Simulation summary

trigonal SnPt$_3$SSe$_7$ [P3m1], ε$_{biax}$ = +2.4% in the (0001) plane; GFN1-xTB (tight binding); electronic DOS in a window of about ±0.4 eV centered on the Fermi energy 0.413 states/eV per atom; E$_{strained}$ − E$_{unstrained}$ 3.729 meV/atom; mean in-plane stress σ$_∥$ (positive = tensile) 1.514 GPa
Hf2WVO8 [Cmmm], +2% biaxial strain in the (100) plane; DFT (r2SCAN); electronic DOS in a window of about ±0.4 eV centered on the Fermi energy 0.319 states/eV per atom; spin polarization P close to the Fermi level 68.24 %; maximum local spin moment 1.983 μ_B; E$_{strained}$ − E$_{unstrained}$ 14.46 meV/atom; mean in-plane stress σ$_∥$ (positive = tensile) 9.373 GPa
orthorhombic MoIrSiGe [Pmm2], at p = 3 GPa; DFT (PBE); electronic DOS in a window of about ±0.4 eV centered on the Fermi energy 0.553 states/eV per atom
hexagonal Cu$_2$TeSe [P$\bar{6}$m2]; DFT (PBEsol); electronic DOS in a window of about ±0.4 eV centered on the Fermi energy 0.349 states/eV per atom
hexagonal HfVN$_2$ [P$\bar{6}$m2]; vdW-DF2; electronic DOS in a window of about ±0.4 eV centered on the Fermi energy 0.502 states/eV per atom
tetragonal ZrTi$_3$Se$_8$ [P$\bar{4}$m2], ε$_{biax}$ = -1% in the (100) plane; MS2; electronic DOS in a window of about ±0.4 eV centered on the Fermi energy 0.334 states/eV per atom
tungsten molybdenum rhenium sulfide (WMo2ReS8) [P-6m2]; rSCAN; electronic DOS in a window of about ±0.4 eV centered on the Fermi energy 0.239 states/eV per atom
Hf2ZrTaO8 [Amm2], -4.5% uniaxial strain along [010]; DFT (PBEsol) (remark: doubtful: the average over energy may be far from the value at the Fermi level itself, and can even change the other way); electronic DOS in a window of about ±0.4 eV centered on the Fermi energy 0.318 states/eV per atom